Calculated properties

According to DFT-r2SCAN, In5PRu6 [Immm] has a DOS within ~0.4 eV of E_F of 0.736 states/eV per atom. At the DFT-PBEsol level, Al5Ge4InRh2Y6 [Amm2] shows a DOS within ~0.4 eV of E_F of 0.309 states/eV per atom. According to PBEsol+SOC, MnPd4Pt [C2/m] (+3% biaxial strain in the (001) plane) has a DOS within ~0.4 eV of E_F of 1.078 states/eV per atom, a largest atomic spin magnetic moment of 3.860 Bohr magnetons and a magnitude of the largest atomic orbital magnetic moment of 0.032 Bohr magnetons. According to DFT-r2SCAN, Lu3InN2 [P63/mmc] has a DOS within ~0.4 eV of E_F of 0.268 states/eV per atom. According to DFT-r2SCAN, Rh2Pt4In7Sn [Pm] has a DOS within ~0.4 eV of E_F of 0.466 states/eV per atom. According to DFT-HSE06, Ag3Ba2Sn3SrY3 [Imm2] (+1% (100) biaxial strain) has a DOS within ~0.4 eV of E_F of 0.452 states/eV per atom, an energy relative to the unstrained structure of 1.289 meV per atom and an average in-plane stress (σ_xx + σ_yy)/2 (tensile > 0) of 0.725 GPa. At the DFT-PBEsol level, AuCu21Ir2 [P2/m] shows a DOS within ~0.4 eV of E_F of 0.461 states/eV per atom. According to TM, Se5SnTe3W3 [P3m1] has a DOS within ~0.4 eV of E_F of 0.471 states/eV per atom. At the DFT-r2SCAN level, Mo2InGaO8 [Imm2] shows a DOS within ~0.4 eV of E_F of 0.237 states/eV per atom, a spin polarisation of the electronic states near the Fermi level of 80.08 % and a largest atomic spin magnetic moment of 1.234 Bohr magnetons. At the DFT-PBEsol level, Hf9Co11 [I4/m] shows a DOS within ~0.4 eV of E_F of 0.759 states/eV per atom. According to DFT-HSE06, MoW5Ir4Ni2 [Cm] has a DOS within ~0.4 eV of E_F of 0.575 states/eV per atom. According to SCAN, AlAs2B7P6 [P3m1] has a DOS within ~0.4 eV of E_F of 0.143 states/eV per atom.